First-principles data

Compound; Space group; System; Method; Remark; Result
melt-quenched amorphous InGaZnO4 (quench rate 3 K/ps); -; "11 O atoms (those within 4 Å of the defect) at an O vacancy (charge 0; the missing O was bonded to 1 In, 1 Ga and 2 Zn; nearest metals Ga at 1.7 Å, Zn at 1.7 Å, In at 2.6 Å, Zn at 2.8 Å and Ga at 3.7 Å)"; r2SCAN meta-GGA; "not checked against measurements; a learned potential made the glass"; site-averaged initial-state O 1s CLBE shift relative to the same sites without the defect -0.07 eV
clean (111) surface of aluminum; -; "surface Al atom (bonded to 6 Al, and to C of the adsorbate; 0.3 Å above the adsorbate-free surface's top heavy atom) beside intact adsorbed acetylacetone (enol), adsorption density 0.91 nm⁻²"; r2SCAN ΔSCF on r2SCAN+rVV10 geometries; its lab check passed, but had no case like this; "binding energy E_b of the aluminum 2p3/2 level with respect to the Fermi energy after calibration to one experimental line 72.59 eV; ΔBE(Al 2p3/2) vs. the substrate peak -0.06 eV; initial-state contribution to the Al 2p3/2 core-level shift relative to the substrate peak -0.11 eV; Al 2p3/2 final-state shift vs. the substrate line 0.05 eV"
Pt5GaP; No. 123; after r2SCAN structural relaxation; r2SCAN with spin–orbit coupling; the lattice has imaginary phonons at 295 K in one or more functionals; v_F (Fermi-surface average) 6.28 ×10⁵ m/s
gaseous TeI3⁺; -; singlet, cation of: tellurium triiodide; ωB97X-D3(BJ); -; "Hirshfeld charge on Te 0.50 e; Hirshfeld charge q(I) per atom 0.17 e"
gas-phase ion-pair formation e⁻ + MoO2Cl(OMe) → MoO2Cl⁻ + OCH3⁺ (rearranged) + e⁻; -; -; CCSD(T)//ωB97X-D3(BJ); "not checked against measurements; some of this molecule's thresholds have a large triples correction; a ground state's spin is unsure"; thermochemical threshold E_th(0 K) 8.98 eV
In(acac)3 adsorbed on hydroxylated α-Al2O3(0001), with 15.3 bridging OH per nm²; -; coverage 0.73 per nm², intact; r2SCAN+rVV10; -; "minimum In-O distance between adsorbate In and surface O 2.22 Å; shortest hydrogen bond donated by surface O-H groups, H···O distance 1.82 Å; largest change in d(In–O) from the free to the adsorbed molecule 0.224 Å"
F-terminated m-HfO2(-111) (18.3 F nm⁻²); -; reaction HfBr4* → Hf vacancy + HfBr4(g) at a top Hf atom (originally bonded to already come out onto the surface, 6.3 Å from its site, and has 6 F), on a reconstructed surface, cell area 1.31 nm²; ωB97M-V//r2SCAN+rVV10; "not checked against measurements; a state may be metastable; the surface has many rebuilt forms, and lower ones may exist; the surface is metastable, as it has a lower form"; desorption energy (E_des) of the etch product 2.73 eV
clean TiN(100); -; "MoOF4 adsorbed on a full inhibitor layer of bis(dimethylamino)dimethylsilane (bound by SiMe2(NMe2)2 → SiC4H12N* + C2H6N*; 1.1 per nm²), simulation cell cross-section 1.78 nm²"; r2SCAN+rVV10; its electronic state is in doubt; "d_min(O_molecule–Ti_surface) 2.02 Å; d_min(F_molecule–Ti_surface) 2.02 Å; d_min(Mo_molecule–N_surface) 2.10 Å; h(Mo) of the precursor above the uppermost heavy atom of the unperturbed layer -1.0 Å; net charge of the adsorbed molecule by Bader charge analysis -1.70 e"